Computed values

formula  symmetry  case  theory  remark  result
Co2PtNi3Al6  -  (100) film, about 12 Å thick ({102} on the underlying tetragonal axes), with Cu for the outermost Co  HSE12  -  density of states within about 0.2 eV of the Fermi level 0.226 states/eV per atom; spin polarisation near the Fermi level 14.27 %; largest spin moment on one atom 1.496 μB
tetragonal scandium monosilicate  I41/amd, No. 141  -  DFT (PBEsol)  -  mean electron mass 0.75 electron masses
Al5P3As2  -  (010)-cut slab, roughly 8 Å in thickness, corresponding to a {110} face of the cubic parent  DFT (r2SCAN)  -  calculated band gap 1.6 eV
orthorhombic NbNi  Pmma, No. 51  -  DFT (PBEsol)  -  volume 14 Å³ per atom
CdGa4O7  C2/c  neutral Ga vacancy (site 2 of 2), 24-atom cell, from the pure elements  DFT (r2SCAN)  -  defect formation energy 10.1 eV
tetragonal Zr5Cu3  P4/mmm, No. 123  neutral H(i) defect, calculated in a cell of 32 atoms  DFT (PBEsol)  doubtful: the cells may differ in a second way, such as a distortion that only some of them made, so their differences needn't come from the stated change  density of states within about 0.4 eV of the Fermi level 0.800 states/eV per atom
SnSi2N4  Cc  O substituting for N (site 2 of 4), 1 in 16  vdW-DF-cx  doubtful: it includes the strain energy of another functional's geometry  substitution energy -0.9 eV
rhombohedral SrPtAl2  R-3m, No. 166  -  DFT (r2SCAN)  -  density of states within about 0.2 eV of the Fermi level 0.678 states/eV per atom; mean Fermi velocity 4.118 10⁵ m/s
orthorhombic KCuS  Pnma, No. 62  Cd(Cu) defect, substituted fraction x = 1/8  DFT (r2SCAN)  -  net spin moment of the cell 1 μB; largest spin moment on one atom 0.158 μB
triclinic Ga8TeSe7  P1, No. 1  P(Se) defect (site 3 of 7), substituted fraction x = 1/14  HISS  doubtful  net spin moment of the cell 0.500 μB; largest spin moment on one atom 0.163 μB
tetragonal hafnium germanate  P4/nbm, No. 125  -  DFT (r2SCAN)  doubtful  hole mass (harmonic mean over directions) 2.076 m_e
orthorhombic BaSrAu2Sn2  Imm2, No. 44  -  DFT (r2SCAN)  doubtful: it includes the strain energy of another functional's geometry  energy of mixing from BaAuSn and SrAuSn in the P63/mmc structure 15.33 meV/atom
trigonal Pd3PtP2Te6  P-3m1, No. 164  -  hybrid DFT (HSE06)  doubtful: it includes the strain energy of another functional's geometry  energy of formation -0.3 eV per atom
cubic CuInAl4O8  F-43m, No. 216  neutral F(i) defect, pure-element reservoirs, 28-atom supercell  DFT (r2SCAN)  -  defect formation energy -0.8 eV
Nb8Fe  Fmmm  -  MEAM (force field)  -  volume 17 Å³ per atom
tetragonal Rb2MoBr5I  I4mm, No. 107  neutral I(Br) defect (5-fold site), pure-element reservoirs, 36-atom supercell  vdW-DF2  doubtful: it includes the strain energy of another functional's geometry  defect formation energy 0.5 eV